{"formula": "La-Au-In-Ga compound La2Au3InGa4", "sg": "P-4m2", "xc": "r2SCAN", "imaginary part of the interband dielectric function at 0.5 eV": 66, "imaginary part of the interband dielectric function at 0.75 eV": 27, "imaginary part of the interband dielectric function at 1 eV": 24, "imaginary part of the interband dielectric function at 1.25 eV": 19, "imaginary part of the interband dielectric function at 1.5 eV": 19, "imaginary part of the interband dielectric function at 2 eV": 21}
{"formula": "magnesium cobalt manganese oxide (MgCo5MnO12)", "sg": "P1", "xc": "r²SCAN+U+rVV10", "C45 [GPa]": -0.3, "C46 [GPa]": 2.9, "C56 [GPa]": 0.5}
{"formula": "cobalt manganese aluminum oxide (CoMnAlO4)", "sg": "P4122", "xc": "r²SCAN+U shifted to the HSE06 gap", "lowest photon energy with direct absorption coefficient α_dir ≥ 1 μm⁻¹ [eV]": 3.39, "calculated absorption onset relative to the band gap [eV]": 0.20, "lowest photon energy with direct absorption coefficient α_dir ≥ 10 μm⁻¹ [eV]": 3.53, "α at 589 nm (direct transitions only) [per μm]": 0.00, "ideal solar conversion efficiency of a 0.5 micron thick PV cell without phonon-assisted absorption [%]": 1.8}
{"formula": "sodium neptunium vanadium sulfide (Na4Np3VS8)", "sg": "R-3m", "xc": "r2SCAN", "current spin polarization [%]": 100}